| Compound | Symmetry | Theory | Bulk modulus [GPa] |
|---|---|---|---|
| Ba3Fe2O8 | C2/m | r2SCAN+U | 75 |
| Ir3Si | I4/mcm | DFT (PBEsol) | 329 |